| compound | symmetry | theory | remark | ΔE_mix vs. P63/mmc Al and P63/mmc Zn [meV/atom] |
|---|---|---|---|---|
| AlZn3 | P6_3/mmc, hexagonal | r2SCAN | doubtful: it includes the strain energy of another functional's geometry | 58.09 |